Q: What does derived from AMSET without the carriers' screening of phonons (r²SCAN's bands fitted to HSE06's, with spin-orbit coupling), and from the phonons' Boltzmann equation (r²SCAN) give for K2HgSnSe4 (I-42m)?
A: The peak figure of merit with holes at 600 K for the lattice scaled from 300 K is 0.45.

Task: estimate the derived from AMSET without the carriers' screening of phonons (r²SCAN's bands fitted to HSE06's, with spin-orbit coupling), and from the phonons' Boltzmann equation (r²SCAN+rVV10) result for wurtzite LaN (P6₃mc, hexagonal).
Answer: peak figure of merit with holes at 600 K for the lattice scaled from 300 K 0.0366

Task: estimate the derived from AMSET without the carriers' screening of phonons (r²SCAN's bands fitted to HSE06's, with spin-orbit coupling), and from the phonons' Boltzmann equation (r²SCAN) result for SnZn₂GeP₄ (I4̄, tetragonal).
Answer: peak figure of merit with holes at 600 K for the lattice scaled from 300 K 0.192

Task: estimate the derived from AMSET without the carriers' screening of phonons (r²SCAN's bands fitted to HSE06's, with spin-orbit coupling), and from the phonons' Boltzmann equation (r²SCAN) result for wurtzite-stannite ZnCu₂GeS₄.
Answer: peak figure of merit with holes at 600 K for the lattice scaled from 300 K 0.139

Task: estimate the derived from AMSET without the carriers' screening of phonons (r²SCAN's bands fitted to HSE06's, with spin-orbit coupling), and from the phonons' Boltzmann equation (r²SCAN+rVV10) result for InZnPS (R3m, rhombohedral).
Answer: peak figure of merit with holes at 600 K for the lattice scaled from 300 K 0.113

Task: estimate the derived from AMSET without the carriers' screening of phonons (r²SCAN's bands fitted to HSE06's, with spin-orbit coupling), and from the phonons' Boltzmann equation (r²SCAN+rVV10) result for Bi₂BaO₄ (C2/m, monoclinic).
Answer: peak figure of merit with holes at 600 K for the lattice scaled from 300 K 0.14

Q: What does derived from AMSET without the carriers' screening of phonons (r²SCAN's bands fitted to HSE06's, with spin-orbit coupling), and from the phonons' Boltzmann equation (r²SCAN+rVV10) give for Lu₂SeS₂ (Immm, orthorhombic)?
A: The peak figure of merit with holes at 600 K for the lattice scaled from 300 K is 0.118.

Q: What does derived from AMSET without the carriers' screening of phonons (r²SCAN's bands fitted to HSE06's, with spin-orbit coupling), and from the phonons' Boltzmann equation (r²SCAN) give for CuAlGeSe4 (I-4)?
A: The peak figure of merit with holes at 600 K for the lattice scaled from 300 K is 0.346.

Task: estimate the derived from AMSET without the carriers' screening of phonons (r²SCAN's bands fitted to HSE06's, with spin-orbit coupling), and from the phonons' Boltzmann equation (r²SCAN+rVV10) result for Cd4TeSe3 (P-43m).
Answer: peak figure of merit with holes at 600 K for the lattice scaled from 300 K 0.277

Task: estimate the derived from AMSET without the carriers' screening of phonons (r²SCAN's bands fitted to HSE06's, with spin-orbit coupling), and from the phonons' Boltzmann equation (r²SCAN) result for chalcopyrite BeGeP₂.
Answer: peak figure of merit with holes at 600 K for the lattice scaled from 300 K 0.105

Task: estimate the derived from AMSET without the carriers' screening of phonons (r²SCAN's bands fitted to HSE06's, with spin-orbit coupling), and from the phonons' Boltzmann equation (r²SCAN) result for chalcopyrite BeSiAs₂.
Answer: peak figure of merit with holes at 600 K for the lattice scaled from 300 K 0.0463

Task: estimate the derived from AMSET without the carriers' screening of phonons (r²SCAN's bands fitted to HSE06's, with spin-orbit coupling), and from the phonons' Boltzmann equation (r²SCAN) result for SnCa₃Te₄ (R3̄m, rhombohedral) (temperature: 600, bands: hse06, carriers: holes, doping: 19).
Answer: peak figure of merit with holes at 600 K for the lattice scaled from 300 K 0.117

Task: estimate the derived from AMSET without the carriers' screening of phonons (r²SCAN's bands fitted to HSE06's, with spin-orbit coupling), and from the phonons' Boltzmann equation (r²SCAN) result for GaBiO₃ (Pcca, orthorhombic).
Answer: peak figure of merit with holes at 600 K for the lattice scaled from 300 K 0.105

Q: What does derived from AMSET without the carriers' screening of phonons (r²SCAN's bands fitted to HSE06's, with spin-orbit coupling), and from the phonons' Boltzmann equation (r²SCAN) give for Al₂BeS₄ (I4̄, tetragonal) (temperature: 600, bands: hse06, carriers: holes, doping: 19)?
A: The peak figure of merit with holes at 600 K for the lattice scaled from 300 K is 0.060.

Q: What does derived from AMSET without the carriers' screening of phonons (r²SCAN's bands fitted to HSE06's, with spin-orbit coupling), and from the phonons' Boltzmann equation (r²SCAN+rVV10) give for SnRhS (P2₁/c, monoclinic)?
A: The peak figure of merit with holes at 600 K for the lattice scaled from 300 K is 0.342.

Q: What does derived from AMSET without the carriers' screening of phonons (r²SCAN's bands fitted to HSE06's, with spin-orbit coupling), and from the phonons' Boltzmann equation (r²SCAN+rVV10) give for ZnHgMg₂Se₄ (I4̄2m, tetragonal)?
A: The peak figure of merit with holes at 600 K for the lattice scaled from 300 K is 0.333.

Q: What does derived from AMSET without the carriers' screening of phonons (r²SCAN's bands fitted to HSE06's, with spin-orbit coupling), and from the phonons' Boltzmann equation (r²SCAN+rVV10) give for InSc₃S₆ (R3, rhombohedral)?
A: The peak figure of merit with holes at 600 K for the lattice scaled from 300 K is 0.192.

Task: estimate the derived from AMSET without the carriers' screening of phonons (r²SCAN's bands fitted to HSE06's, with spin-orbit coupling), and from the phonons' Boltzmann equation (r²SCAN+rVV10) result for InMg₂LiTe₄ (I4̄2m, tetragonal).
Answer: peak figure of merit with holes at 600 K for the lattice scaled from 300 K 0.196

Task: estimate the derived from AMSET without the carriers' screening of phonons (r²SCAN's bands fitted to HSE06's, with spin-orbit coupling), and from the phonons' Boltzmann equation (r²SCAN) result for AlSiCN (Pmn2₁, orthorhombic) (temperature: 600, bands: hse06, carriers: holes, doping: 19).
Answer: peak figure of merit with holes at 600 K for the lattice scaled from 300 K 0.0033

Q: What does derived from AMSET without the carriers' screening of phonons (r²SCAN's bands fitted to HSE06's, with spin-orbit coupling), and from the phonons' Boltzmann equation (r²SCAN) give for Cu4CdZnSn2S8 (P-42m)?
A: The peak figure of merit with holes at 600 K for the lattice scaled from 300 K is 0.429.

Q: What does derived from AMSET without the carriers' screening of phonons (r²SCAN's bands fitted to HSE06's, with spin-orbit coupling), and from the phonons' Boltzmann equation (r²SCAN) give for GaAlN2 (Pna21) (temperature: 300)?
A: The peak figure of merit with holes at 600 K for the lattice scaled from 300 K is 0.0116.

Task: estimate the derived from AMSET without the carriers' screening of phonons (r²SCAN's bands fitted to HSE06's, with spin-orbit coupling), and from the phonons' Boltzmann equation (r²SCAN+rVV10) result for InCd₂AgS₄ (Pmn2₁, orthorhombic) (temperature: 300).
Answer: peak figure of merit with holes at 600 K for the lattice scaled from 300 K 0.472

Task: estimate the derived from AMSET without the carriers' screening of phonons (r²SCAN's bands fitted to HSE06's, with spin-orbit coupling), and from the phonons' Boltzmann equation (r²SCAN+rVV10) result for ordered Bi₂Se₁.₅S₁.₅ (Pmc2₁, orthorhombic).
Answer: peak figure of merit with holes at 600 K for the lattice scaled from 300 K 0.217

Task: estimate the derived from AMSET without the carriers' screening of phonons (r²SCAN's bands fitted to HSE06's, with spin-orbit coupling), and from the phonons' Boltzmann equation (r²SCAN) result for SnBe₂GeAs₄ (I4̄, tetragonal).
Answer: peak figure of merit with holes at 600 K for the lattice scaled from 300 K 0.143